First-principles data

We ran HSE06 ΔSCF on r²SCAN+rVV10 geometries on an N atom (bonded to 2 C and Al, and to Al of the surface) of intact adsorbed Al(NMe2)3 on amorphous Al₂O₃ with 7.2 OH groups/nm² (surface coverage 0.90 nm⁻²) (remark: not checked against measurements; one small patch, and a learned potential made the glass; the surface is metastable, as it has a lower form; at best metastable, as a reacted form is lower; a bond of the surface opens) and found that its N 1s CLS (reference: N bonded to 2 C and Al in gas-phase Al(N(CH3)2)3) is 0.48 eV.
When Ti_{Si} in Si₂N₂O [No. 36] (charge 0, atom: N with 2 Si at 1.71 Å and 1 Ti at 1.87 Å, 1.9 Å from the defect) is calculated with HSE06 ΔSCF on r²SCAN geometries (remark: such values missed their lab check), the N 1s core-level shift relative to the perfect crystal is -0.56 eV.
When an N atom (bonded to 3 Si at 1.69 to 1.83 Å; 2.6 Å from the defect's centre; 5.1 Å into the amorphous Si3N4 from the interface at the metal face (0001) of Al0.25Ga0.75N) at an N dangling bond (backed by two Si) (charge 0; spin moment 1 μB; 3.3 Å into the amorphous Si3N4 from the interface at the metal face (0001) of Al0.25Ga0.75N) in a stack of Si₃N₄/Al₀.₂₅Ga₀.₇₅N structure with polar interfaces is calculated with HSE06 ΔSCF (remark: atoms' shifts narrowly missed their lab check; one small model of the interface; the mean of any spin-split line; includes this model's interface dipole), the ΔBE(N 1s) vs. the interior average of defect-free Al₀.₂₅Ga₀.₇₅N is 0.11 eV.
When an N atom (in H8NSi3; bonded to 3 Si) of reacted trisilylamine (split into H8NSi3 (on Si) and H (on Si)) on clean Si(100)-p(2×2) with buckled dimers (surface coverage 0.85 nm⁻²) is calculated with HSE06 ΔSCF on r²SCAN+rVV10 geometries (remark: not checked against measurements; other products may be lower), the N 1s core-level shift with respect to N bound to 3 Si atoms in gaseous SiH₃(NSi₂H₆) is -0.55 eV.
We ran HSE06 ΔSCF on r²SCAN geometries on Sn on Ga's site next to a vacancy of N in wurtzite GaN [P63mc] (charge 0, atom: N with 3 Ga at 1.96 to 1.98 Å and 1 Sn at 2.17 Å, 2.2 Å from the defect) (remark: such values missed their lab check) and found that its N 1s core-level shift relative to the perfect crystal is 0.14 eV.
When an N atom (in C6H18N3O3Zr; bonded to 2 C and Zr, and to Zr of the surface; one of 2 alike) of the adsorbed product of the step O-Zr(NMe2)3* + O3 → O-Zr(NMe2)2(NMeCH2-OOOH)* (earlier: Zr(NMe2)4 binds at O-H and loses NMe2 as HNMe2) on OH-terminated m-ZrO₂(1̄11) (4.5 bridging OH nm⁻²) (surface coverage 0.75 nm⁻²) is calculated with HSE06 ΔSCF on r²SCAN+rVV10 geometries (remark: not checked against measurements; the product may have lower forms), the core-level shift (CLS) of N 1s relative to N with 2 C and one Zr as bonded neighbours in the isolated Zr(NMe2)4 molecule is 0.00 eV.
We ran HSE06 ΔSCF on r²SCAN+rVV10 geometries on an N atom (in C10H29N4Ta; bonded to 2 C and Ta) of reacted Ta(NtBu)(NMe2)3 (turned into C10H29N4Ta (with H2 from the slab, on O)) on OH-terminated α-cristobalite SiO₂(101) bearing 4.9 single Si–OH groups per square nanometer (surface coverage 0.61 nm⁻²) (remark: not checked against measurements; other products may be lower) and found that its core-level N 1s binding-energy shift (relative to N bonded to 2 C and Ta in gaseous Ta(NtBu)(NMe2)3) is 0.82 eV.
We ran PBEsol ΔSCF on r²SCAN+rVV10 geometries on an N atom (in C6H14NSi; bonded to 2 C and Si) of reacted SiH3(NiPr2) (split into C6H14NSi (on Ru) and 3 × H (on Ru)) on clean Ru(0001) (surface coverage 0.99 nm⁻²) (remark: not checked against measurements; other products may be lower) and found that its N 1s core-level shift (CLS) referenced to N coordinated by 2 C and Si in gas-phase SiH₃(NiPr₂), aligned to the vacuum level by adding the adsorbate-free surface's work function is -0.69 eV.
When an N atom (bonded to 2 H and C, and to Hf of the surface) of intact adsorbed BuNH2 on amorphous HfO₂ with 6.7 OH groups/nm² (surface coverage 0.84 nm⁻²) is calculated with PBEsol ΔSCF on r²SCAN+rVV10 geometries (remark: not checked against measurements; one small patch, and a learned potential made the glass), the core-level N 1s binding-energy shift (relative to N bonded to 2 H and C in gaseous BuNH2) is -0.34 eV.
When an N atom (in H4NSi; bonded to 2 H and Si; accepting an H bond from N) of the adsorbed product of the step N-SiH2I* + NH3 → N-SiH2(NH2)* + HI (earlier: SiH2I2 binds at N-H and loses I as HI) on NH₂/NH-terminated β-Si₃N₄(0001) with 6.0 NH₂ nm⁻² and 6.0 NH nm⁻² (surface coverage 0.67 nm⁻²) is calculated with r²SCAN ΔSCF on r²SCAN+rVV10 geometries (remark: not checked against measurements; the product may have lower forms), the N 1s core-level shift with respect to N bound to 3 H atoms in gaseous NH₃ is -2.28 eV, the initial-state N 1s chemical shift referenced to N bonded to 3 H atoms in the free NH₃ molecule is -0.27 eV and the core-hole screening part of the N 1s CLS relative to N coordinated to 3 H in an isolated NH₃ molecule is -2.01 eV.
When an N atom (bonded to 1 H at 1.00 Å and 3 Ga at 1.95 to 1.96 Å; bonded to the added H; 1.2 Å into the GaN from the interface at the N face (000-1) of GaN) at interstitial H (charge +1; 0.2 Å into the GaN from the interface at the N face (000-1) of GaN) in a stack of coherently strained Al₀.₂₅Ga₀.₇₅N on GaN(0001) is calculated with HSE06 ΔSCF (remark: atoms' shifts narrowly missed their lab check; one small model of the interface; the alloy is an ordered stand-in), the ΔBE(N 1s) vs. the interior average of defect-free GaN is 1.22 eV.
We ran PBEsol ΔSCF on r²SCAN+rVV10 geometries on an N atom (in C6H18HfN3; bonded to 2 C and Hf; accepting an H bond from N; one of 3 alike) of the adsorbed product of the step N-H* + Hf(NMe2)4 → N-Hf(NMe2)3* + HNMe2 on TiN(111), with a full layer of NH in the places of the next N (coverage 1.08 per nm²) (remark: not checked against measurements; an idealized termination; the product may have lower forms; the hole is probably overscreened in this small cell) and found that its N 1s core-level shift (CLS) referenced to N with 2 C and one Hf as neighbors in the free Hf(NMe2)4 molecule, with the adsorbate-free substrate's work function added is -2.49 eV.
We ran RPBE ΔSCF on r²SCAN+rVV10 geometries on an N atom (in N2; bonded to N, and to Ni of the surface) of reacted N2O (split into N2 (on Ni) and O (on Al and Ni)) on bare NiAl(110) surface (surface coverage 1.08 nm⁻²) (remark: not checked against measurements; other products may be lower) and found that its N 1s XPS chemical shift referenced to N bonded to N in gas-phase N₂O, with the work function of the surface without adsorbate added is -3.21 eV.
We ran r²SCAN ΔSCF on a nearest-neighbor Hᵢ–Si_{B} pair in cubic BN (charge 0, atom: N with 3 B at 1.52 to 1.60 Å and 1 Si at 1.71 Å, 1.7 Å from the defect) (remark: such values missed their lab check) and found that its N 1s core-level shift relative to the perfect crystal is -0.24 eV, its initial-state contribution to the N 1s core-level shift relative to the perfect crystal is -0.22 eV and its final-state term of the N 1s CLS (referenced to the defect-free bulk) is -0.02 eV.
We ran r²SCAN ΔSCF on r²SCAN+rVV10 geometries on an N atom (in C9H17N2Zr; bonded to 2 C and Zr, and to Zn of the surface; one of 2 alike) of reacted ZrCp(NMe2)3 (split into C9H17N2Zr (on O and Zn) and C2H6N (on Ga)) on bare a-InGaZnO₄ (surface coverage 0.86 nm⁻²) (remark: not checked against measurements; one small patch, and a learned potential made the glass; other products may be lower) and found that its N 1s XPS peak shift on the binding-energy scale, referenced to the N site bonded to 2 C and Zr in the gas-phase ZrCp(NMe2)3 precursor is 1.75 eV, its initial-state part of the N 1s shift (relative to N bonded to 2 C and Zr in gaseous ZrCp(NMe2)3) is 2.76 eV and its final-state (screening) part of the N 1s shift (relative to N bonded to 2 C and Zr in gaseous ZrCp(NMe2)3) is -1.01 eV.
We ran RPBE ΔSCF on r²SCAN+rVV10 geometries on an N atom (bonded to 2 N, and to Ru of the surface) of intact adsorbed benzotriazole on bare RuAl(110) surface (surface coverage 1.00 nm⁻²) (remark: not checked against measurements) and found that its core-level N 1s binding-energy shift (relative to N bonded to 2 N in gaseous benzotriazole, after adding the adsorbate-free surface's work function) is -1.84 eV.
We ran PBEsol ΔSCF on r²SCAN+rVV10 geometries on an N atom (in C11H24HfN3; bonded to H, 2 C and Hf) of reacted HfCp(NMe2)3 (turned into C11H24HfN3 (with H from the slab, on O)) on hydroxylated anatase TiO₂(001) surface (4.7 terminal OH/nm²) (surface coverage 0.78 nm⁻²) (remark: not checked against measurements; the real surface's full reconstruction is left out; other products may be lower) and found that its N 1s binding energy shift vs. N bound to 2 C and Hf in HfCp(NMe2)3 vapor is 1.96 eV.
When an N atom (bonded to 2 H and N, and to Ir of the surface; one of 2 alike) of intact adsorbed N2H4 on clean Ir(111) (surface coverage 0.98 nm⁻²) is calculated with RPBE ΔSCF on r²SCAN+rVV10 geometries (remark: not checked against measurements), the N 1s binding energy shift with respect to N bound to 2 H and another N in gaseous N₂H₄ (adsorbate-free surface's work function added) is 0.66 eV.
When an N atom (bonded to N and C, and to 2 Mo of the surface) of intact adsorbed benzotriazole on Mo(110) surface with a 1/2 ML (2×1) oxygen overlayer in threefold sites (surface coverage 0.89 nm⁻²) is calculated with RPBE ΔSCF on r²SCAN+rVV10 geometries (remark: not checked against measurements), the core-level N 1s binding-energy shift (relative to N bonded to N and C in gaseous benzotriazole, after adding the adsorbate-free surface's work function) is -0.50 eV.
We ran r²SCAN ΔSCF on r²SCAN+rVV10 geometries on an N atom (bonded to 2 C and Hf, and to Mg of the surface; N-C 1.46 Å, N-Hf 2.07 Å, N-surface Mg 2.42 Å) of intact adsorbed Hf(NMe2)4 on bare MgO(100) surface (surface coverage 0.71 nm⁻²) (remark: not checked against measurements) and found that its N 1s XPS chemical shift vs. N bonded to 2 C and one Hf in gaseous tetrakis(dimethylamido)hafnium is -0.17 eV, its nitrogen 1s chemical shift (initial-state part, relative to nitrogen bonded to 2 C and Hf in TDMAH vapour) is 0.69 eV and its final-state (FS) term of the N 1s CLS vs. N coordinated by 2 C and Hf in a free TDMAH molecule is -0.86 eV.
We ran PBEsol ΔSCF on r²SCAN+rVV10 geometries on an N atom (bonded to O, and to 2 Si and Ti of the surface) of intact adsorbed NO on clean C54-TiSi₂(001) (surface coverage 0.64 nm⁻²) (remark: not checked against measurements; the thin slab distorts; the surface is metastable, as it has a lower form; at best metastable, as a reacted form is lower) and found that its N 1s CLS relative to N coordinated to 3 H in an isolated NH₃ molecule, with the pre-adsorption surface work function added is -2.80 eV.
We ran r²SCAN ΔSCF on r²SCAN+rVV10 geometries on an N atom (in C6H18N3Si; bonded to 2 C and Si) of reacted SiH(NMe2)3 (split into C6H18N3Si (on Co) and H (on Co)) on clean Co(0001) (surface coverage 1.19 nm⁻²) (remark: not checked against measurements; other products may be lower; the hole is probably overscreened in this small cell) and found that its work-function-corrected N 1s BE shift (adsorbate-free surface Φ added) relative to N coordinated to 2 C and one Si in tris(dimethylamino)silane (TDMAS) vapor is -0.30 eV and its final-state (screening) part of the N 1s shift (relative to N bonded to 2 C and Si in gaseous SiH(NMe2)3, after adding the adsorbate-free surface's work function) is -1.85 eV.
When an N atom (in C4H12HfN2; bonded to 2 C and Hf, and to Zn of the surface; one of 2 alike) of the adsorbed product of the step Hf(NMe2)3* → Hf(NMe2)2* + NMe2* (earlier: Hf(NMe2)4 dissociates at its bond to NMe2) on ZnO(101̄0) (wurtzite, clean surface) (surface coverage 0.75 nm⁻²) is calculated with r²SCAN ΔSCF on r²SCAN+rVV10 geometries (remark: not checked against measurements; the product may have lower forms), the N 1s XPS chemical shift vs. N bonded to 2 C and one Hf in gaseous tetrakis(dimethylamido)hafnium is 0.40 eV, the nitrogen 1s chemical shift (initial-state part, relative to nitrogen bonded to 2 C and Hf in TDMAH vapour) is 1.57 eV and the final-state (FS) term of the N 1s CLS vs. N coordinated by 2 C and Hf in a free TDMAH molecule is -1.17 eV.
We ran HSE06 ΔSCF on r²SCAN+rVV10 geometries on an N atom (in C9H24HfN3; bonded to 2 C and Hf, and to In of the surface) of the adsorbed product of the step O-H* + Hf(NEtMe)4 → O-Hf(NEtMe)3* + HNEtMe on hydroxylated bixbyite In2O3(111), with 3.4 bridging OH per nm² (coverage 0.56 per nm²) (remark: not checked against measurements; the product may have lower forms) and found that its E_B(N 1s) − E_B(N 1s of N bonded to 2 C and one Hf in gaseous TEMAH) is -0.84 eV.
When an N atom (bonded to 1 H at 1.01 Å and 2 Si at 1.71 to 1.73 Å; 4.8 Å into the amorphous Si3N4 from the interface at the N face (000-1) of GaN) in a stack of Si₃N₄/GaN structure with polar interfaces is calculated with PBEsol ΔSCF on HSE06 geometries (remark: atoms' shifts narrowly missed their lab check; one small model of the interface; includes this model's interface dipole), the N 1s chemical shift from the average binding energy in the bulk-like region of the GaN is 0.73 eV, the ΔE_B(N 1s, initial state) relative to the GaN interior mean is -0.48 eV and the final-state part of the N 1s CLS (vs. GaN interior mean) is 1.21 eV.
When an N atom (bonded to 2 O) of intact adsorbed NO2 on bare Cu(111) (coverage 1.14 per nm²) is calculated with RPBE ΔSCF on r²SCAN+rVV10 geometries (remark: not checked against measurements), the N 1s CLS relative to N coordinated to 3 H in an isolated NH₃ molecule, with the pre-adsorption surface work function added is -0.44 eV.
We ran PBEsol ΔSCF on r²SCAN+rVV10 geometries on an N atom (bonded to 2 C and Si, and to Si of the surface; one of 2 alike) of intact adsorbed SiH2(NEt2)2 on CoSi₂(111) (bare, Si-Co-Si termination) (surface coverage 0.91 nm⁻²) (remark: not checked against measurements; partly dissociated, with a bond stretched by over 18%; at best metastable, as a reacted form is lower) and found that its core-level N 1s binding-energy shift (relative to N bonded to 2 C and Si in gaseous SiH2(NEt2)2, after adding the adsorbate-free surface's work function) is 0.11 eV.
When a nearest-neighbor Fᵢ–N_{Ge} pair in diamond-cubic Ge [No. 227] (at the measured lattice, charge 0, atom: N with 3 Ge at 1.94 to 1.96 Å and 1 F at 2.45 Å, part of the defect) is calculated with HSE06 ΔSCF on r²SCAN geometries (remark: such values missed their lab check; one k-point can split like atoms by about 0.3 eV), the ΔE_B(N 1s) relative to N_Ge (q = -1) is 0.19 eV.
When an N atom (in C8H24N4Ta; bonded to 2 C and Ta; N-C 1.44 to 1.46 Å, N-Ta 2.04 Å) of reacted Ta(NMe2)5 (split into C8H24N4Ta (on Rh) and C2H6N (on Rh)) on clean Rh(111) (surface coverage 1.01 nm⁻²) is calculated with PBEsol ΔSCF on r²SCAN+rVV10 geometries (remark: not checked against measurements; other products may be lower), the shift in nitrogen 1s binding energy from the mean value for inequivalent nitrogen atoms bonded to 2 C and Ta in gaseous pentakis(dimethylamino)tantalum, after addition of the adsorbate-free surface's work function is 0.34 eV.
We ran PBEsol ΔSCF on r²SCAN geometries on O on N's site next to a vacancy of N in wurtzite AlN [P63mc] (charge -2, atom: N with 4 Al at 1.83 to 1.91 Å, 3.2 Å from the defect) (remark: such values missed their lab check; less sure, as charge may have moved towards the hole) and found that its N 1s core-level shift relative to the perfect crystal is -1.37 eV.
When a nearest-neighbor Nᵢ–Si_{C} pair in 4H-SiC (4H polytype, charge +1, on the C site with 4 Si at 1.88 to 1.90 Å, atom: N with 3 Si at 1.68 to 1.69 Å, part of the defect) is calculated with r²SCAN ΔSCF (remark: such values missed their lab check), the ΔE_B(N 1s) relative to N_C (q = +1) is -2.51 eV, the initial-state term of ΔE_B(N 1s) (reference: N on the C site, defect charge +1) is -2.75 eV and the core-hole screening contribution to the N 1s binding-energy shift with respect to substitutional N_C with charge +1 is 0.24 eV.